Simulation summary

* amorphous Ga-Zn oxide (Ga:Zn = 1:1), Zn atom (bonded to 4 O and 1 H; to 4 O without the defect; 1.78 Å from the defect) at an O vacancy holding one H (charge +1; as H on metal; the missing O was bonded to 1 Ga and 2 Zn; nearest metals Zn at 1.6 Å, Zn at 1.9 Å, Ga at 2.8 Å, Ga at 3.2 Å and Ga at 3.4 Å): DFT (r2SCAN) (remark: such values missed their lab check; a learned potential made the glass; includes a lasting rearrangement of the glass) C_Q (e²qQ/h) of ⁶⁷Zn -16.7 MHz, quadrupole asymmetry parameter η 0.50